Na replacing Cd (Na<sub>Cd</sub>) in Mg<sub>3</sub>CdSe<sub>4</sub> (P-43m) was studied in r2SCAN+rVV10, against HSE06's band edges, where its energy of the defect's acceptor level (E<sub>VBM</sub> = 0) equals 0.95 eV and its deepest defect transition level, from the nearer of the VBM and CBM equals 0.95 eV.